First-principles data

Within HSE06 on r2SCAN geometries, a Ga atom (neighbours O at 1.84, 1.85 and 1.93 Å; nearest metal Ga at 2.99 Å; 1.6 Å from the defect) with the most spin in its sphere at an O vacancy (charge +1; the missing O was bonded to 1 In, 1 Ga and 1 Zn; nearest metals Ga at 1.6 Å, In at 2.0 Å, Zn at 2.4 Å, Zn at 3.2 Å and Zn at 3.3 Å) in amorphous In-Ga-Zn oxide (In:Ga:Zn = 1:1:2) (remark: not checked against measurements; a learned potential made the glass; this method's Ga and In couplings were 30 to 70% too small in two measured radicals; the isotropic part lacks core polarization; this form is never the stable one in HSE06) is found to have an a_iso for ⁶⁹Ga of 1896 MHz, a principal value of A(⁶⁹Ga) with the smallest magnitude of 1827 MHz, a principal ⁶⁹Ga hyperfine coupling constant of intermediate magnitude of 1830 MHz and a principal ⁶⁹Ga HFCC (largest in magnitude) of 2032 MHz. Within DFT-HSE06, N occupying the oxygen site in amorphous 2:1:1 In-Ga-Zn oxide (O site with Ga–O = 1.79 Å, Zn–O = 1.93 Å and In–O = 2.08 Å before defect formation) (remark: a learned potential made the glass; not checked against measurements, and a related check on crystals missed; the RPA puts such levels lower in energy; one site in one model) is found to have a (+/−) level's depth below the conduction band minimum of 0.31 eV. Within ωB97M-V//ωB97X-D3(BJ), the gas-phase dissociation SiH2(nBu) → SiH2 + nBu (remark: not checked against measurements) is found to have a BDE at 0 K of 2.50 eV. HNEtMe adsorbed on Si(100)-(2×1), with one Cl on each dimer atom (coverage 0.85 per nm², intact) was studied in r2SCAN+rVV10, where its total Bader charge summed over the adsorbate atoms, net of nuclear charge equals 0.02 e and its vacuum level shift ΔE_vac due to adsorption equals -0.33 eV.